DFT results

PBEsol on HSE06 geometries run on Hf0.5Zr0.5O2/SiO2/Si(001), Si dangling bond (backed by two Si and one O) (charge 0; spin moment 1 μB; 0.6 Å into the Si from the Si/SiO2 interface at the channel's upper face; nearest its centre are Si at 0.0 Å, O at 1.7 Å and Si at 2.3 Å) in a stack (remark: atoms' shifts narrowly missed their lab check; one small model of the interface) finished: defect-induced initial-state Si 2p core-level shift for one atom 4.0 Å from the defect center = 0.01 eV
rev-vdW-DF2//r2SCAN+rVV10 run on bare Ru(0001) slab, reaction HfCpCl3 → C5H4Cl3Hf* + H* (by C-H scission; HfCpCl3 = trichloro(cyclopentadienyl)hafnium) at a full inhibitor layer of (dimethylamino)trimethylsilane (bound by SiMe3(NMe2) → SiC5H14N* + ½ H2; 1.9 per nm²), 1.57 nm² cell (remark: not checked against measurements; the inhibitors move aside, over an unknown barrier) finished: energy of the adsorbed products relative to the separated reactants = -0.87 eV
r2SCAN+rVV10 run on β-Si3N4(0001) with 6.0 NH2 and 6.0 NH per nm², etch step (*N)2ZrF2 + H2O(g) → (*N)ZrF2(OH) + *NH (H2O breaking the Zr-N back bond; once the site has reacted with 1 HF; Zr in place of the reacting Si atom; the site also has a dative bond to *NH; the site also has a dative bond to *NH2), 1.50 nm² cell finished: calculated band gap of the thin slab before the reaction step, including surface states = 3.81 eV, calculated gap between the highest occupied and lowest unoccupied levels of the thin slab with adsorbed products, including surface states = 3.98 eV
rev-vdW-DF2//PBE0-D3(BJ) run on gas-phase reaction Al(CH2CHCH2)(N(CH3)2)2 → AlH(CH2CHCH2)(N(CH3)2) + CH3NCH2 (remark: the same calculation in ωB97M-V missed its lab check on main-group barriers; the saddle lies below the separated products) finished: enthalpy of activation at 298 K for a single step = 147.9 kJ/mol
transition-state theory on rev-vdW-DF2//r2SCAN+rVV10 run on a-Ta2O5 with an OH site density of 4.7 sites/nm², reaction [C2H3O2]H* + Ru(EtCp)2 → [C2H3O2]Ru(EtCp)* + EtCpH (Ru(EtCp)2 = bis(ethylcyclopentadienyl)ruthenium) at a full inhibitor layer of acetic acid (bound by AcOH + OH* → C2H3O2* + H2O; 3.9 per nm²), 1.27 nm² cell, gas at 10 Pa (remark: not checked against measurements; one patch of a glass that a learned potential made; the reference layer relaxed to a lower form; the slab has a lower form; with estimated vibrations) finished: Ea(from adsorbed state, 250 °C) in the Arrhenius rate law = 1.57 eV, decadic logarithm of the rate coefficient in s⁻¹ for reaction out of the adsorbed state at 250 °C = -1.3, log10 of the reverse rate constant in s⁻¹ at 250 °C = 7.2, Arrhenius activation energy of the gaseous product's desorption step, 250 °C = 0.80 eV, base-10 logarithm of the product desorption rate constant in s⁻¹ at 250 °C = 7.3, log10 γ (γ = reaction probability per collision) at 250 °C = -14.0
rev-vdW-DF2 run on C_Si in PtSi(011) (Si termination, depth 1.9 Å), axes b < a < c, C relaxes off the site (remark: this method missed its lab check on pure metals) finished: E_sub (C from CH4(g) − 2 H2(g), Si to Si(s)) = 4.66 eV, E_segr from a like site at 5.1 Å depth to this site (negative if exothermic) = -0.29 eV
PBEsol (partly with r2SCAN force constants) + T-matrix and Boltzmann transport run on 3C-silicon carbide (F-43m), Li incorporated on the C sublattice (Li_C), charge +3, Li relaxed off the site, like an interstitial beside a vacancy, no free-carrier scattering (remark: the same calculation in r2SCAN missed its lab check on dopants that give free carriers; the defect's scattering is probably a little low; may not be converged in the phonon mesh; rough, as it's largely extrapolated to long waves; from a small supercell, whose images affect the defect strongly) finished: phonon thermal conductivity at room temperature and a defect density of 1 × 10²¹ cm⁻³ = 78.4 W/(m·K)
ωB97M-V//r2SCAN+rVV10 run on fluorinated β-Ga2O3(010), θ(F) = 11.6 nm⁻², reaction GaCl* + F* + SiCl4(g) → GaCl2* + SiFCl3(g) at a top Ga atom (originally bonded to 3 F and 2 O), 1.37 nm² cell (remark: not checked against measurements; a state may be metastable; the surface is metastable, as it has a lower form) finished: ΔE_uptake of the ligand = -0.54 eV
DFT (r2SCAN) run on interstitial H in amorphous In-Ga-Zn oxide (In:Ga:Zn = 10:1:1), charge -1, as a hydroxyl whose O is bonded to In at 2.15 Å, In at 2.17 Å, In at 2.35 Å, with the next O 2.76 Å from H (remark: a learned potential made the glass; this method's wavenumbers just missed their lab check) finished: harmonic ν(O-H) = 3206 cm⁻¹, O-H bond length = 0.986 Å, Bader net charge on hydrogen = 0.49 e
BEEF-vdW on rev-vdW-DF2 geometries run on clean monoclinic WO3(001), ordered monolayer of the amine C10H6F17N (R-NH2 → RNH2*, R = 1H,1H,2H,2H-perfluorodecyl) (remark: not checked against measurements; a small difference, which magnifies errors) finished: ΔE per added molecule (1.84 → 3.69 molecules/nm², ΔE < 0 favorable) = -2.1 eV
rev-vdW-DF2 run on surface decomposition of Al(CH3)2BrCl* to Al(CH3)2Cl* + Br* on the Al termination of Al3Ti(110) finished: Al-Br bond length in the transition state (breaking bond) = 2.73 Å, ν‡ (magnitude of the imaginary frequency, fixed slab) = 65 cm⁻¹, q_ads(TS), net Bader charge = -0.98 e, ZPE correction to Ea,fwd = -0.01 eV
rev-vdW-DF2//r2SCAN+rVV10 run on a-HfO2 surface after ligand exchange of 3.3 OH/nm² by Cl, starting from 6.7 OH/nm², reaction OH(surface) + 1/2 Cl2(g) → Cl(surface) + 1/2 O2(g) + 1/2 H2(g), 1.20 nm² cell (remark: not checked against measurements; a rebuilt layer, which a real surface needn't reach; one patch of a glass that a learned potential made) finished: cumulative average reaction energy up to this coverage, starting from zero = 1.19 eV
rev-vdW-DF2 run on elementary step *PO → *O + *P on Co(0001) (remark: this method missed its lab check) finished: intrinsic activation energy of the surface step, from the adsorbed reactant = 0.59 eV
a collision-limit estimate on CCSD(T)//PBE0-D3(BJ) with Lindemann falloff run on the gas-phase reaction Cu(P(CH3)3)(acac) → Cu(acac) + P(CH3)3, acac: acetylacetonate (remark: not checked against measurements) finished: log₁₀ kub (s⁻¹), upper bound at T = 300 °C and p(N2) = 100 Pa = 1.8
LC-ωPBE-D3(BJ)/SMD//B3LYP-D4 run on cleavage of the Si–O bond in Si(CH3)3-OSiH3, a molecular model of low-k organosilicate glass, by the HF2⁻ ion in water, 3 further explicit waters, etchant at 1 mol/L, associative path (remark: this method missed its lab check) finished: Gibbs free energy barrier at 25 °C (largest rise from the reactants or any preceding minimum) = 91.2 kJ/mol, log10(k_Eyring/s⁻¹) per bond at 25 °C with 1 mol/L etchant = -3.2
transition-state theory on r2SCAN+rVV10 run on bare W(110) slab, reaction [C3H8N]* + HfCp(NMe2)3 → NMe2* + [C3H8N]Hf(C5H5)(NMe2)2* (HfCp(NMe2)3 = (cyclopentadienyl)tris(dimethylamido)hafnium) at a full inhibitor layer of trimethylamine (bound by NMe3 → C3H8N* + ½ H2; 3.4 per nm²), less one molecule per cell,, 1.48 nm² cell, gas at 10 Pa (remark: not checked against measurements; with estimated vibrations) finished: base-10 logarithm of the Arrhenius A factor for reaction from the adsorbed precursor state in s⁻¹ at 250 °C = 8.2, decadic logarithm of the rate coefficient in s⁻¹ for reaction out of the adsorbed state at 250 °C = -18.3